Simulation summary

Crystal  Space group  System  Theory  Remark  Result
monoclinic GaAlO3  P2/c, no. 13  (10-1)-oriented surface  r²SCAN  -  VBM depth below vacuum 6.7 eV
trigonal Li2La5Y3Si6O24(O2)  P3, no. 143  -  r²SCAN  -  enthalpy of formation -3.3 eV atom⁻¹
tetragonal MgHg2CdSe4  I-42m, no. 121  -  DD-r2SCANH with spin-orbit coupling  -  smallest vertical gap relative to the band gap E_g, both from DD-r2SCANH 0.00 eV
hexagonal NiPt2Bi3  P63/mmc, no. 194  -  r²SCAN  -  volume 22 A^3/atom
triclinic Cd15Be4InS20  P1, no. 1  (01-1)-oriented surface  r²SCAN  -  surface energy σ 0.6 J/m²
tetragonal TmCo2Si2  I4/mmm, no. 139  -  r²SCAN  -  mass density 8.11 g/cm3; decomposition energy (negative if stable) -93 meV/atom; total density of states (TDOS) at E_F 0.40 per eV per atom
rhombohedral ordered In0.5Al0.5F3  R-3, no. 148  (01-12)-oriented surface  r2SCAN+rVV10  about 0.5 eV less on a face of like energy  EA (semi-local DFT) 5.05 eV; ionisation energy I at the semilocal level 11.29 eV
Co2AuGe4  R-3m  -  r²SCAN  -  bulk modulus 135 GPa
rhombohedral CaSnTe2  R-3m, no. 166  -  G0W0 with spin-orbit coupling  -  calculated E_g 1.5 eV
tetragonal Fe4Ni5Al10  I4/m, no. 87  (101)-oriented surface, nonmagnetic calculation  PBEsol  -  WF 4.5 eV
tetragonal CuPN2  I-42d, no. 122  -  DD-RSH-CAM with spin-orbit coupling  -  calculated energy by which the lowest direct gap exceeds the band gap with the DD-RSH-CAM functional 0.44 eV
LuIr2B2  I4/mmm  (114) surface  PBEsol  -  WF 4.0 eV